r2SCAN+rVV10 predicts that orthorhombic Tl2Se2S in Cmc21 has an E_form of -0.2 eV/atom. r2SCAN meta-GGA predicts that tetragonal TlBa5I4 in I4/m has an E_form of -1.4 eV/atom. r2SCAN meta-GGA predicts that monoclinic Tb4Fe29Si5 in C2/m has an E_form of -0.2 eV/atom. r2SCAN+rVV10 gives Y2PdSe in R-3m an E_form of -1.4 eV/atom. r2SCAN+rVV10 gives orthorhombic CuMg2InSe4 in Pmn21 (spin-unpolarized) an E_form of -1.0 eV/atom. r2SCAN meta-GGA predicts that Fe3B2 in P4/mbm has an E_form of -0.3 eV/atom. r2SCAN meta-GGA gives monoclinic AgCuNiSnO4 in P2/m an E_form of -1.1 eV/atom. r2SCAN+rVV10 predicts that trigonal HgAs2 in P-3m1 has an E_form of 0.0 eV/atom. DFT (PBEsol) predicts that orthorhombic TaNbCo in Fmmm has an E_form of -0.2 eV/atom. r2SCAN meta-GGA gives InVO4 in Cmcm an E_form of -2.3 eV/atom. r2SCAN meta-GGA gives filled skutterudite Co4SnSb12 an E_form of 0.0 eV/atom. r2SCAN+rVV10 gives B1 SrS an E_form of -2.5 eV/atom. As measured, it has a formation enthalpy of -108.1 kcal/mol, or -2.344 eV/atom (NaCl type). r2SCAN meta-GGA gives rhombohedral Mn3CrSe6 in R-3 an E_form of -0.8 eV/atom. r2SCAN meta-GGA predicts that α-B has an E_form of 0.0 eV/atom. Experiment gives B (amorphous) a formation enthalpy of 3.8 kJ/mol (298 K). r2SCAN meta-GGA predicts that monoclinic Co7Al3 in C2/m has an E_form of -0.3 eV/atom. HSE06+D3 predicts that tetragonal CdIn2GeN4 in I-42m has an E_form of 0.0 eV/atom. r2SCAN meta-GGA gives BaTi(PO4)2 in C2/m an E_form of -3.0 eV/atom. r2SCAN meta-GGA gives half-Heusler LiMgAs an E_form of -0.9 eV/atom. r2SCAN meta-GGA predicts that bilayer ruthenate Ca3Ru2O7 has an E_form of -2.3 eV/atom. HSE06 hybrid DFT gives monoclinic LaP7 in P21/c an E_form of -0.5 eV/atom. HSE06+D3 gives Rb2PO3F in Pnma an E_form of -2.6 eV/atom. r2SCAN+rVV10 predicts that ZnBe3Se4 in P-43m has an E_form of -0.9 eV/atom. r2SCAN+U gives orthorhombic MgCrO4 in Cmcm an E_form of -2.2 eV/atom. In the lab, MgCrO4 (phase not stated) shows a formation enthalpy of -318.3 kcal/mol, or -2.3 eV/atom. r2SCAN meta-GGA gives Mn2CoB2 in Cmmm an E_form of -0.4 eV/atom.